Computed values

## gaseous NHMe, name: methylaminyl radical
binary-encounter-Bethe (BEB) theory on Hartree-Fock orbitals with an ωB97M-V threshold results
remark: not checked against measurements; its ionization threshold is unsure
total ionization cross section at an incident electron energy of 12 eV: 0.102 Å²
total ionization cross section at an incident electron energy of 15 eV: 0.462 Å²

## isolated Ru atom adsorbed on Ta(110) covered by two pseudomorphic Ti overlayers
transition-state theory on RPBE with PBEsol's prefactor results
remark: not checked against measurements; the added element's arrangement is assumed
hop frequency per pathway in the easiest direction at 25 °C: 2.8e+06 s⁻¹
hop frequency per pathway in the easiest direction at 100 °C: 4.6e+07 s⁻¹
hop frequency per pathway in the easiest direction at 250 °C: 1.2e+09 s⁻¹
hop frequency per pathway in the easiest direction at 400 °C: 6.9e+09 s⁻¹

## zinc blende GaN co-doped with 4.17% Ca and 4.17% Ge on the cation sites, fully relaxed Ga44Ca2Ge2N48 supercell, one special quasi-random structure
r2SCAN+rVV10 results
remark: not checked against measurements
energy difference from the wurtzite phase, E − E_wurtzite: 28.4 meV per formula unit

## polar orthorhombic (Pca21) ZrO2 with Be on 3.12% of the cation sites and compensating vacancies on 1.56% of the O sites, (111) film at -2% biaxial strain, one quasi-random Zr31BeO63 cell, uniform polarization reversal with oxygen crossing the cation planes, through Pbcm
r2SCAN results
remark: not checked against measurements
switching barrier Eb: 128.1 meV per formula unit
energy difference between the reversed and initial states at fixed dopant positions: 9.0 meV per formula unit
switched charge density along c divided by two (Ps): 72.1 μC cm⁻²

## monoclinic hafnia, Zr_Hf–Ta_Hf center, charge 0, spin 1/2, about C1 symmetry, nucleus: Ta with 7 O at 2.01 to 2.23 Å, part of the defect and with the most spin
HSE06 results
remark: transition-metal guests' couplings missed their lab check; much of the isotropic part may be the PAW potential's error; the PAW potential made test molecules' isotropic parts too large; the orbital term is left out, and may be large; the isotropic part lacks core polarization; in a test radical the isotropic part was over 25% off the all-electron value
¹⁸¹Ta hyperfine matrix eigenvalue with the smallest absolute value: -295 MHz
principal ¹⁸¹Ta HFCC (second largest in magnitude): -530 MHz
principal ¹⁸¹Ta hyperfine coupling constant (largest in magnitude): -556 MHz

## amorphous indium-tin oxide with a cation ratio of In:Sn = 5:1
r2SCAN results
remark: a learned potential made the glass; this method missed its lab check
density: 6.92 g/cm³

## zinc-blende GaAs in F-43m, Si on As's site next to a vacancy of As, net spin 0 μB at charge 0 and 1 μB at charge -1
HSE06 results
remark: one charge is never the lowest (negative U); other motions may carry the capture; such barriers missed their lab check, and real ones can be far lower
Marcus barrier for hole capture in charge state -1: 0.27 eV

## As atom with a dangling bond and two back bonds to Ga near the boundary between Al2O3 and As-terminated (001) GaAs, 0.7 Å into the GaAs from interface 1, the upper As-terminated (001) face of GaAs against Al2O3, total charge 0, reaction: As-H + H′2 → As-H′ + HH′
r2SCAN results
remark: one path at one site in one model; an end point may not be fully relaxed; the path dips below its end; not checked against measurements
EFS − EIS: -0.06 eV

## CH3OH adsorbed on the Ru(10-15) surface precovered with 5.9 × 10^14 C2H5/cm², periodic surface cell of 1.35 square nanometres
optB88-vdW//rev-vdW-DF2 results
remark: the same calculation in rev-vdW-DF2 missed its lab check on clean surfaces; the layer has a lower arrangement that the search missed; the search may have missed a lower arrangement of the layer
ΔE_ads (negative for stable adsorption): -0.51 eV
ΔΔE_ads vs. clean surface (positive = weaker binding): 0.53 eV

## amorphous In-Ga-Zn oxide (In:Ga:Zn = 1:3:6), O atom (bonded to 4 Zn; 3.94 Å from the defect) at an O vacancy (charge +2; the missing O was bonded to 1 Ga and 3 Zn; nearest metals Zn at 2.2 Å, Ga at 2.3 Å, Zn at 2.5 Å, Zn at 2.6 Å and Ga at 3.1 Å)
LAK on r2SCAN geometries results
remark: such values missed their lab check; a learned potential made the glass; includes a lasting rearrangement of the glass; the sign means little, as η is near 1
C_Q(¹⁷O): -1.55 MHz

## polar orthorhombic (Pca21) ZrO2 with Zn on 3.12% of the cation sites and W on 3.12% of the cation sites, stress-free, one quasi-random Zr30ZnWO64 cell, uniform polarization reversal with the polar and spacer layers swapping roles
r2SCAN results
remark: not checked against measurements
energy difference between the reversed and initial states at fixed dopant positions: -1.3 meV per formula unit
switched charge density along c divided by two (Ps): 49.7 μC cm⁻²

## amorphous GaZnO_x (Ga/Zn = 5/1), O atom (neighbours Ga at 1.85 Å (which has 4 O), Ga at 1.94 Å (5 O), Zn at 2.08 Å (4 O); 2.45 Å from the defect) at interstitial H (charge -1; as H on metal; nearest metals Ga at 1.6 Å, Zn at 1.9 Å, Ga at 3.0 Å, Ga at 3.2 Å and Ga at 3.2 Å)
LAK ΔSCF on r2SCAN geometries results
remark: not checked against measurements; a learned potential made the glass; usually not the lowest form at this charge; without the cell's charged background, about 0.2 eV higher per unit of positive charge
ΔBE(O 1s) relative to the O mean in the defect-free film: -0.67 eV

## ordered AlSb0.125As0.875 in F-43m, Ar_i center, chemically ordered alloy
HSE06 results
remark: a lower state may be missing; this method missed its lab check
single stable charge state of the dopant: 0.00 e

## amorphous Ga-Zn oxide (Ga:Zn = 1:2), Zn atom (neighbours O at 1.92, 1.97, 1.97 and 2.12 Å; nearest metal Ga at 2.79 Å), defect-free, quenched sample 6
HSE06 ΔSCF on r2SCAN geometries results
remark: not checked against measurements; a learned potential made the glass
ΔBE(Zn 2p) relative to the Zn mean in the defect-free film: -0.09 eV

## Si0.5Ge0.5(100) decorated with OH on each dimer's Si atom and H on its Ge atom, zigzag along the row, band of the bend of GeH bonded to Ge and two Si (the higher in wavenumber of 2 such; one mode per cell) at the reacting site after the step O-H* + MoO2Cl2 → O-MoO2Cl* + HCl, slab model with a cell area of 1.2 nm²
r2SCAN+rVV10 results
remark: one random arrangement of the alloy; the product may have lower forms
harmonic vibrational frequency: 592 cm-1
harmonic frequency with H replaced by D: 422 cm-1

## theta-tantalum nitride in P-6m2, vacancy-mediated As diffusion on the N sublattice, path: the lowest for long-range travel within one plane
RPBE results
remark: a rival form or path lies close; a doubtful electronic state; not checked against measurements
lowest principal value of the migration dipole tensor, P_saddle − ⟨P_ground⟩ with the ground state averaged over its orientations (positive when it dilates the lattice): 0.4 eV
intermediate principal value of the saddle-point elastic dipole tensor relative to the orientation-averaged ground state (positive = expansive): 2.2 eV
largest principal value of the saddle-point elastic dipole tensor relative to the orientationally averaged ground-state dipole tensor (positive for lattice expansion): 10.4 eV

## amorphous GaZnO_x (Ga/Zn = 1/1), O atom (bonded to 2 Ga; to 2 Ga and 1 Zn without the defect; 2.90 Å from the defect) at interstitial H (charge -1; as H on metal; nearest metals Zn at 1.7 Å, Zn at 1.7 Å, Zn at 3.2 Å, Ga at 3.3 Å and Ga at 3.3 Å)
r2SCAN results
remark: not checked against measurements; a learned potential made the glass; usually not the lowest form at this charge; without the cell's charged background, about 0.2 eV higher per unit of positive charge; with the core hole its sign may differ
initial-state O 1s core-level binding energy shift relative to the O average in the defect-free film: -0.60 eV
O 1s binding energy shift without final-state effects, relative to the same atom in the absence of the defect: -0.72 eV

## gaseous WH4Cl
ωB97X-D3(BJ) results
net dipole moment: 0.67 D

## adsorbed Si3H8 reacting with adsorbed I to give adsorbed SiH3SiH2SiH2 plus adsorbed HI on the Si-terminated (110) surface of Mo3Si precovered with 5.9 I per nm², periodic surface cell of 1.35 square nanometres
rev-vdW-DF2 results
remark: this method missed its lab check on clean surfaces' barriers; it may split as it lands; the layer rearranges into a higher form than its reference, and a lower one may exist
activation energy Ea (reference: reactants adsorbed separately): 1.92 eV

## boron arsenide in F-43m, P substituting for B at the B core of a 30° Shockley partial, Burgers vector 1/6⟨112⟩, line along ⟨110⟩, glide plane (111), core structure: glide set, with its core atoms paired along the line, one defect per 13.5 Å of line
r2SCAN results
nearest-neighbor distance of P at the dislocation core, charge state +1: 1.97 Å
Löwdin Q(P), core site, charge state +1: 0.27 e
m_Hirshfeld(P) at the dislocation core, q = +1: 0.20 Bohr magnetons
lowest-energy site to core center distance (q = +1): 0.4 Å
excess Voronoi volume, in the undecorated dislocation core, of the lowest-energy site for defect charge +1: -8.0 %

## fluorinated monoclinic HfO2(-111), with 18.3 F per nm², reaction Hf* + 4 F* + 2 NH3(g) → Hf vacancy + HfF2(NH2)2(g) + 2 HF(g) at a top Hf atom (originally bonded to 6 F; already out on the surface, 6.3 Å from its lattice site), in a rebuilt form of the surface, 1.31 nm² cell
r2SCAN+rVV10 results
remark: this method missed its lab check on which materials etch; the surface has many rebuilt forms, and lower ones may exist; the surface is metastable, as it has a lower form
ΔE_overall per atom removed: 5.01 eV

## magnesium oxide, Cd_Mg center, spin magnetic moments of 1 and 0 μB in charge states +1 and 0, respectively
HSE06 results
E(+/0) - E_VBM: 0.30 eV
donor ionization energy (+/0): 6.24 eV

## reaction Mo((CH3)3CN)2(N(CH3)2)2* → Mo((CH3)3CN)2(N(CH3)2)* + N(CH3)2* on Si-terminated tetragonal MoSi2(112) precovered with 1.8 (CH3)3CN per nm², periodic surface cell of 1.65 square nanometres
r2SCAN+rVV10//rev-vdW-DF2 results
remark: the same calculation in rev-vdW-DF2 missed its lab check on clean surfaces' barriers; the barrier may be far too high, as the path may not begin at the reactant's lowest pose; the surface itself rearranges; the layer rearranges into a higher form than its reference, and a lower one may exist
TS energy vs. gas-phase reactant: -1.11 eV

## β-Ga2O3 in C2/m, Fe on Ga's site next to interstitial Li, in its lowest form at each charge
HSE06 results
remark: not checked against measurements
defect relaxation volume for q = 0: 9.6 Å3